Computed values

Compound & Space group & System & Method & Remark & Result \\
\hline
zinc-blende BN & - & missing N atom (v_N), net spin 1 μB at charge 0 and 0 μB at charge -1 & r2SCAN + one-dimensional multiphonon theory with HSE06 coupling & a lower electronic state was found; other routes probably dominate; such values missed their lab check badly, and real capture can be far faster & electron-capture cross section of the 0 charge state at room temperature, direct multiphonon process 3.2e-18 cm² \\
alpha-quartz SiO2 & P3221 & P on Si's site next to interstitial H, net spin 0 μB at charge 0 and 1 μB at charge -1 & DD-r2SCAN + one-dimensional multiphonon theory with HSE06 coupling & one charge is never the lowest (negative U); one vibration describes it poorly; from an extrapolated curve; such values missed their lab check badly, and real capture can be far faster & electron-capture cross section of the 0 charge state at room temperature, direct multiphonon process 1.2e-20 cm² \\
monoclinic ZrO2 & P21/c & Pt on Zr's site, net spin 1 μB at charge -1 and 0 μB at charge -2, in a metastable form at charge -1 & DD-r2SCAN + one-dimensional multiphonon theory with HSE06 coupling & one charge is never the lowest (negative U); the host also self-traps holes; from an extrapolated curve; other routes probably dominate; such values missed their lab check badly, and real capture can be far faster & direct nonradiative multiphonon hole capture cross section at room temperature, initial charge state -2 4.9e-22 cm² \\
diamond-cubic Ge & - & N at a substitutional site adjacent to Sn at a substitutional site (N_Ge–Sn_Ge), net spin 1 μB at charge 0 and 0 μB at charge -1 & r2SCAN + one-dimensional multiphonon theory with HSE06 coupling & one vibration describes it poorly; from an extrapolated curve; such values missed their lab check badly, and real capture can be far faster & direct nonradiative multiphonon hole capture cross section at room temperature, initial charge state -1 1.8e-14 cm² \\
wurtzite GaN & P63mc & In at the Ga position adjacent to the N self-interstitial (In_Ga–N_i), net spin 1 μB at charge +2 and 2 μB at charge +1 & HSE06 + one-dimensional multiphonon theory & the pair isn't bound at some charges; depends on where the coupling is taken; such values missed their lab check badly, and real capture can be far faster & direct nonradiative multiphonon hole capture cross section at room temperature, initial charge state +1 1.5e-17 cm²; direct nonradiative multiphonon hole capture cross section at T = 150 K, initial charge state +1 2e-18 cm²; direct nonradiative multiphonon hole capture cross section at T = 450 K, initial charge state +1 3.7e-17 cm²; hole capture coefficient Cp at room temperature by direct multiphonon capture, initial charge state +1 1.5e-10 cm³/s; thermal activation energy of σp near 300 K, hole capture by the defect in charge state +1 0.07 eV \\
HfO2 & Pca21 & interstitial O, net spin 0 μB at charge 0 and 1 μB at charge -1 & HISS + one-dimensional multiphonon theory with HSE06 coupling & a lower electronic state was found; one charge is never the lowest (negative U); from an extrapolated curve; such values missed their lab check badly, and real capture can be far faster & electron-capture cross section of the 0 charge state at room temperature, direct multiphonon process 1.2e-16 cm² \\
anatase TiO2 & I41/amd & Mn at the Ti position (Mn_Ti), net spin 2 μB at charge +1 and 3 μB at charge 0 & HISS + one-dimensional multiphonon theory with HSE06 coupling & the same atoms are lower as another defect; the spin is unsure; may be a broken-symmetry spin state; other routes probably dominate; such values missed their lab check badly, and real capture can be far faster & electron-capture cross section of the +1 charge state at room temperature, direct multiphonon process 1.9e-21 cm² \\
zinc-blende GaP & - & H interstitial (H_i), net spin 1 μB at charge 0 and 0 μB at charge -1, in a metastable form at charge -1 & DD-r2SCAN + one-dimensional multiphonon theory with HSE06 coupling & one charge is never the lowest (negative U); from an extrapolated curve; such values missed their lab check badly, and real capture can be far faster & electron-capture cross section of the 0 charge state at room temperature, direct multiphonon process 1.6e-17 cm² \\
HfZrO4 & Pc & missing O atom adjacent to a H interstitial (v_O–H_i), on the O site with 2 Hf + 2 Zr neighbours at a mean 2.19 Å, net spin 1 μB at charge 0 and 0 μB at charge -1, in a metastable form at charge 0 & HSE06 + one-dimensional multiphonon theory & one charge is never the lowest (negative U); one vibration describes it poorly; near or past the s-wave limit, so it only shows fast capture; such values missed their lab check badly, and real capture can be far faster & electron-capture cross section of the 0 charge state at room temperature, direct multiphonon process 9.4e-14 cm²; electron-capture cross section of the 0 charge state at 150 K, direct multiphonon process 1.5e-13 cm²; electron-capture cross section of the 0 charge state at 450 K, direct multiphonon process 6.8e-14 cm²; electron trapping coefficient at room temperature via direct multiphonon emission, trap charge state 0 prior to capture 8.1e-07 cm³/s; Ea of the electron capture cross section around 300 K, defect initially in charge state 0 -0.02 eV \\
zinc-blende SiGe & - & B at the Si position adjacent to a missing Si atom (B_Si–v_Si), an ordered alloy, net spin 2 μB at charge -1 and 1 μB at charge -2 & r2SCAN + one-dimensional multiphonon theory with HSE06 coupling & the spin is unsure; the pair isn't bound at some charges; such values missed their lab check badly, and real capture can be far faster & electron-capture cross section of the -1 charge state at room temperature, direct multiphonon process 3.2e-17 cm² \\
zinc-blende GaAs & F-43m & Zn on Ga's site next to a vacancy of Ga, net spin 2 μB at charge 0 and 1 μB at charge -1 & r2SCAN + one-dimensional multiphonon theory with HSE06 coupling & the same atoms are lower as another defect; it has rearranged away from the named sites; the spin is unsure; one vibration describes it poorly; from an extrapolated curve; near or past the s-wave limit, so it only shows fast capture; such values missed their lab check badly, and real capture can be far faster & direct nonradiative multiphonon hole capture cross section at room temperature, initial charge state -1 3.8e-14 cm² \\
tetragonal SrTiO3 & I4/mcm & Co on Ti's site, net spin 3 μB at charge 0 and 4 μB at charge -1, in a metastable form at charge 0 & DD-r2SCAN + one-dimensional multiphonon theory with HSE06 coupling & depends on the cell's size; may include a distortion of the host itself; such values missed their lab check badly, and real capture can be far faster & electron-capture cross section of the 0 charge state at room temperature, direct multiphonon process 4e-22 cm² \\
zircon-type HfSiO4 & - & N at the O position (N_O), net spin 2 μB at charge +3 and 1 μB at charge +2, in a metastable form at charge +2 & r2SCAN + one-dimensional multiphonon theory with HSE06 coupling & one charge is never the lowest (negative U); the same atoms are lower as another defect; the spin is unsure; the repulsion is overstated; such values missed their lab check badly, and real capture can be far faster & direct nonradiative multiphonon hole capture cross section at room temperature, initial charge state +2 9.5e-23 cm² \\
4H-SiC & - & Si-on-C antisite defect adjacent to a H interstitial (Si_C–H_i), on the hexagonal site of C, net spin 0 μB at charge +1 and 1 μB at charge 0, in a metastable form at charge +1 & DD-r2SCAN + one-dimensional multiphonon theory with HSE06 coupling & one charge is never the lowest (negative U); one vibration describes it poorly; such values missed their lab check badly, and real capture can be far faster & direct nonradiative multiphonon hole capture cross section at room temperature, initial charge state 0 3.3e-19 cm² \\
rutile GeO2 & - & vanadium at the Ge position, net spin 1 μB at charge 0 and 2 μB at charge -1 & HISS + one-dimensional multiphonon theory with HSE06 coupling & other routes probably dominate; such values missed their lab check badly, and real capture can be far faster & electron-capture cross section of the 0 charge state at room temperature, direct multiphonon process 5.8e-23 cm² \\
β-Ga2O3 & - & Se at the O position (Se_O), on the O site with 3 Ga neighbours at a mean 1.91 Å, net spin 1 μB at charge +1 and 0 μB at charge 0 & HISS + one-dimensional multiphonon theory with HSE06 coupling & one charge is never the lowest (negative U); the host also self-traps holes; such values missed their lab check badly, and real capture can be far faster & direct nonradiative multiphonon hole capture cross section at room temperature, initial charge state 0 2.4e-17 cm² \\
B4 ZnO & - & Cu at the Zn position adjacent to a H interstitial (Cu_Zn–H_i), net spin 1 μB at charge +1 and 0 μB at charge 0 & HSE06 + one-dimensional multiphonon theory & such values missed their lab check badly, and real capture can be far faster & electron-capture cross section of the +1 charge state at room temperature, direct multiphonon process 9.5e-14 cm²; electron-capture cross section of the +1 charge state at 150 K, direct multiphonon process 2.2e-13 cm²; electron-capture cross section of the +1 charge state at 450 K, direct multiphonon process 5.5e-14 cm²; electron trapping coefficient at room temperature via direct multiphonon emission, trap charge state +1 prior to capture 2.2e-06 cm³/s; Ea of the electron capture cross section around 300 K, defect initially in charge state +1 -0.03 eV \\
diamond (C) & - & N interstitial (N_i), net spin 0 μB at charge +1 and 1 μB at charge 0 & r2SCAN + one-dimensional multiphonon theory with HSE06 coupling & such values missed their lab check badly, and real capture can be far faster & direct nonradiative multiphonon hole capture cross section at room temperature, initial charge state 0 3.2e-15 cm² \\
beta-Si3N4 & P63/m & Si on N's site next to interstitial H, on the N site with 3 Si neighbours at a mean 1.74 Å, net spin 0 μB at charge +2 and 1 μB at charge +1, in a metastable form at charge +2 & HSE06 + one-dimensional multiphonon theory & one charge is never the lowest (negative U); the pair isn't bound at some charges; such values missed their lab check badly, and real capture can be far faster & direct nonradiative multiphonon hole capture cross section at room temperature, initial charge state +1 2.4e-18 cm²; direct nonradiative multiphonon hole capture cross section at T = 150 K, initial charge state +1 1.9e-19 cm²; direct nonradiative multiphonon hole capture cross section at T = 450 K, initial charge state +1 7.4e-18 cm²; hole capture coefficient Cp at room temperature by direct multiphonon capture, initial charge state +1 2.8e-11 cm³/s; thermal activation energy of σp near 300 K, hole capture by the defect in charge state +1 0.08 eV \\
A-type La2O3 & - & Si at the La position (Si_La), net spin 0 μB at charge +1 and 1 μB at charge 0 & r2SCAN + one-dimensional multiphonon theory with HSE06 coupling & one charge is never the lowest (negative U); depends on the cell's size; from an extrapolated curve; such values missed their lab check badly, and real capture can be far faster & electron-capture cross section of the +1 charge state at room temperature, direct multiphonon process 2.4e-15 cm² \\
InGaZnO4 & P2/m & Mg at the Zn position adjacent to N at the O position (Mg_Zn–N_O), with its cations ordered, on the O site with 2 Ga + 2 Zn neighbours at a mean 2.03 Å, net spin 1 μB at charge 0 and 0 μB at charge -1 & HSE06 + one-dimensional multiphonon theory & the pair isn't bound at some charges; other routes probably dominate; depends on where the coupling is taken; such values missed their lab check badly, and real capture can be far faster & direct nonradiative multiphonon hole capture cross section at room temperature, initial charge state -1 2.3e-15 cm²; direct nonradiative multiphonon hole capture cross section at T = 150 K, initial charge state -1 1.2e-15 cm²; direct nonradiative multiphonon hole capture cross section at T = 450 K, initial charge state -1 4.7e-15 cm²; hole capture coefficient Cp at room temperature by direct multiphonon capture, initial charge state -1 1.8e-08 cm³/s; thermal activation energy of σp near 300 K, hole capture by the defect in charge state -1 0.04 eV \\
Si2N2O & Cmc21 & Ge on Si's site, net spin 0 μB at charge 0 and 1 μB at charge -1 & r2SCAN + one-dimensional multiphonon theory with HSE06 coupling & one charge is never the lowest (negative U); from an extrapolated curve; such values missed their lab check badly, and real capture can be far faster & electron-capture cross section of the 0 charge state at room temperature, direct multiphonon process 5.8e-19 cm² \\
bixbyite In2O3 & - & Y at the In position (Y_In), on the In site with 6 O neighbours at a mean 2.19 Å, net spin 1 μB at charge +1 and 0 μB at charge 0 & HISS + one-dimensional multiphonon theory with HSE06 coupling & other routes probably dominate; such values missed their lab check badly, and real capture can be far faster & electron-capture cross section of the +1 charge state at room temperature, direct multiphonon process 1.8e-23 cm² \\
zinc-blende InP & - & P self-interstitial (P_i), net spin 1 μB at charge 0 and 0 μB at charge -1 & HSE06 + one-dimensional multiphonon theory & such values missed their lab check badly, and real capture can be far faster & electron-capture cross section of the 0 charge state at room temperature, direct multiphonon process 1.6e-17 cm²; electron-capture cross section of the 0 charge state at 150 K, direct multiphonon process 9.6e-19 cm²; electron-capture cross section of the 0 charge state at 450 K, direct multiphonon process 3.7e-17 cm²; electron trapping coefficient at room temperature via direct multiphonon emission, trap charge state 0 prior to capture 6.7e-10 cm³/s; Ea of the electron capture cross section around 300 K, defect initially in charge state 0 0.07 eV \\
sapphire (Al2O3) & - & Ta interstitial (Ta_i), net spin 1 μB at charge +2 and 2 μB at charge +1 & r2SCAN + one-dimensional multiphonon theory with HSE06 coupling & one charge is never the lowest (negative U); other routes probably dominate; such values missed their lab check badly, and real capture can be far faster & electron-capture cross section of the +2 charge state at room temperature, direct multiphonon process 6.7e-18 cm² \\
c-Si & - & B at a substitutional site adjacent to Pt at a substitutional site (B_Si–Pt_Si), net spin 1 μB at charge 0 and 0 μB at charge -1 & HISS + one-dimensional multiphonon theory with HSE06 coupling & from an extrapolated curve; other routes probably dominate; such values missed their lab check badly, and real capture can be far faster & electron-capture cross section of the 0 charge state at room temperature, direct multiphonon process 5.9e-20 cm² \\
wurtzite AlN & P63mc & Mg at the Al position adjacent to a H interstitial (Mg_Al–H_i), net spin 1 μB at charge -1 and 0 μB at charge -2 & DD-r2SCAN + one-dimensional multiphonon theory with HSE06 coupling & one charge is never the lowest (negative U); the pair isn't bound at some charges; such values missed their lab check badly, and real capture can be far faster & electron-capture cross section of the -1 charge state at room temperature, direct multiphonon process 7.5e-20 cm² \\
rutile SnO2 & P42/mnm & In at the Sn position (In_Sn), net spin 2 μB at charge +1 and 1 μB at charge 0 & HSE06 + one-dimensional multiphonon theory & from an extrapolated curve; other routes probably dominate; such values missed their lab check badly, and real capture can be far faster & electron-capture cross section of the +1 charge state at room temperature, direct multiphonon process 1.1e-22 cm²; electron-capture cross section of the +1 charge state at 150 K, direct multiphonon process 1.1e-23 cm²; electron-capture cross section of the +1 charge state at 450 K, direct multiphonon process 6.1e-22 cm²; electron trapping coefficient at room temperature via direct multiphonon emission, trap charge state +1 prior to capture 2.7e-15 cm³/s; Ea of the electron capture cross section around 300 K, defect initially in charge state +1 0.11 eV \\